Computed values

formula	system	functional	remark	Gibbs energy of the reactant complex relative to the separated reactants (25 °C) [kJ/mol]	Gibbs energy of the first transition state relative to the separated reactants (Si-O forms and 2 H transfers, 25 °C) [kJ/mol]	Gibbs energy of the first intermediate relative to the separated reactants (adduct, 25 °C) [kJ/mol]	Gibbs energy of the second intermediate relative to the separated reactants (adduct, 25 °C) [kJ/mol]	Gibbs energy of the third transition state relative to the separated reactants (Si-Si breaks and H transfer, 25 °C) [kJ/mol]	Gibbs energy of the third intermediate relative to the separated reactants (with the bond broken and a new group on the center, 25 °C) [kJ/mol]
aqueous Si–Si hydrolysis of the silicon model cluster Si(SiH3)2(OH)–SiH3	extra explicit H2O: 4, medium: pure water, mechanism: associative	r2SCAN-D4/SMD//B3LYP-D4	this method missed its lab check	12.3	78.9	78.9	90.5	94.8	83.2